Simulation summary

Bi2Cr3O8 [P63mc] by r2SCAN+U => theoretical band gap with SOC 0.00 eV
Pt2PdGe [C2/m] by r²SCAN => theoretical band gap with SOC 0.00 eV
InAg2GeSe4 [Pmn21, orthorhombic] by HSE => theoretical band gap with SOC 0.00 eV
Pu3CuS6 [Cmc21, orthorhombic] by r²SCAN => theoretical band gap with SOC 0.00 eV
Sn4Y3Sr2 [P21/c, monoclinic] by r²SCAN => theoretical band gap with SOC 0.00 eV
GaNiTe [R-3m, rhombohedral] by HSE => theoretical band gap with SOC 0.00 eV
TiHfSc14 [Amm2, orthorhombic] by r²SCAN => theoretical band gap with SOC 0.00 eV
La7As5Te [Cmcm] by r2SCAN+rVV10 => theoretical band gap with SOC 0.00 eV
Sn2Rh2Ce [P4/nmm, tetragonal] by r²SCAN => theoretical band gap with SOC 0.00 eV
Li4Tb3SbS8 [R-3m] by HSE (remark: 4f levels left out) => theoretical band gap with SOC 2.23 eV
Pt3Ni7 [Pmm2, orthorhombic] by r²SCAN => theoretical band gap with SOC 0.00 eV
Ru2Hf3Mg [P4/mmm, tetragonal] by r²SCAN => theoretical band gap with SOC 0.00 eV